{"compound": "Ga₃Al₄P₇ (gallium aluminum phosphide)", "space_group": "R3m", "method": "PBEsol", "volume [Å³/atom]": 20.3}